Computed values

compound & symmetry & case & experimental value & method & remark & result \\
\hline
KYbBr3 & Pm-3m & +1.5% biaxial strain in the (111) plane & - & DFT (r2SCAN) & - & electron effective mass 0.39 electron masses \\
Sr2Pd4As3 & I-4m2 & +1% biaxial strain in the (001) plane & - & PET-OMat-S (machine-learned potential) & - & energy relative to the unstrained cell 1.328 meV/atom; mean in-plane stress, positive in tension 1.003 GPa \\
FeB & P-6m2 & +1.5% uniaxial strain along [1-100] & - & DFT-PBEsol & - & density of states within about 0.2 eV of the Fermi level 0.448 states/eV per atom; mean Fermi velocity 3.599 10⁵ m/s; energy relative to the unstrained cell 2.160 meV/atom; uniaxial stress, positive in tension 5.768 GPa \\
orthorhombic Ba₃Si₂Ge₂ & Immm & - & - & DFT-PBEsol & - & elastic Debye temperature 226.9 K \\
tetragonal Ag₂Mg₃P₂S & P4/mmm & P = 16 GPa & - & DFT-PBEsol & - & density of states within about 0.2 eV of the Fermi level 0.410 states/eV per atom \\
orthorhombic CdF₂ & Pnma & under biaxial strain of +2% in the (010) plane & - & DFT (r2SCAN) & doubtful: two programs disagree under PBEsol & hole mass (harmonic mean over directions) 5.576 m_e \\
monoclinic Zn₃Cd₂MgTe₆ & Cm & under biaxial strain of -1.5% in the (010) plane & - & DFT-PBEsol & - & hole mass (harmonic mean over directions) 0.217 m_e; energy relative to the unstrained cell 3.529 meV/atom; mean in-plane stress, positive in tension -1.155 GPa \\
orthorhombic GeH₃Cl & Cmc2₁ & - & - & rev-vdW-DF2 & - & hole mass (harmonic mean over directions) 1.618 m_e \\
tetragonal In₂ZnSc & P4/mmm & - & - & DFT-PBEsol & - & density of states within about 0.2 eV of the Fermi level 0.333 states/eV per atom; mean Fermi velocity 7.547 10⁵ m/s \\
V3RhPt4 & Amm2 & at 16 GPa & - & PET-OMat-S (machine-learned potential) & - & volume 14 Å³ per atom \\
A15 V₃Si & Pm3̄n & - & a = 4.712 Å, density = 5.67 g/cm³ (A15, fast-neutron irradiated, hydrostatic weighing) & DFT (r2SCAN) & - & lattice constant a 4.682 Å; density 5.853 g/cm³; mean distance to the nearest neighbour 2.410 Å; shortest distance from Si to its first shell of neighbours 2.617 Å; longest distance from Si to its first shell of neighbours 2.617 Å \\
rhombohedral CrCsTe₂ & R3m & - & - & PBEsol+SOC & - & magnetic moment 0.8 μB per atom \\
tetragonal SnCu₈ & I4/mmm & - & - & PET-OMat-S (machine-learned potential) & - & bulk modulus 126 GPa \\
triclinic As₄SO₇ & P1̄ & - & - & SOGGA & - & electron effective mass 1.12 electron masses \\
tetragonal Pt₃MoSi₂ & P4/mmm & - & - & SevenNet-l3i5 (machine-learned potential) & - & elastic constant C11 193.1 GPa; elastic constant C12 261.1 GPa; elastic constant C13 256.5 GPa; elastic constant C33 335.6 GPa; elastic constant C44 -406.2 GPa \\
ZnAl2SnO6 & R3 & - & - & DFT (r2SCAN) & - & onset of strong absorption (10 per μm) 4.725 eV; reflectance at 589 nm 9.962 %; refractive index at 589 nm 1.922; extinction coefficient at 589 nm 0.000; refractive index at 193 nm 2.021; extinction coefficient at 193 nm 0.317 \\